At the PET-MAD-S 1.6 (machine-learned potential) level, the (10$\bar{1}$0) surface plane of kotulskite (palladium monotelluride) (14.4 Å film) shows a surface energy γ of 0.42 J m⁻².

According to SOGGA, the (110) surface plane of Sr$_{3}$CaZn$_{2}$ (P4mm) (10.9 Å film) has an electron work function of 2.73 eV.

According to PBEsol, Au$_{2}$CuAgGe$_{8}$P$_{8}$ (P2) has a formation energy of 0.11 eV per atom.

At the PET-OMat-S (machine-learned potential) level, the $\mathrm{V_{S}}^{0}$ defect (site 7 of 10) in TaMo$_{4}$S$_{10}$ (Cm) (30-atom cell, from the pure elements) (remark: doubtful: it includes the strain energy of another functional's geometry) shows an energy of formation of 2.88 eV.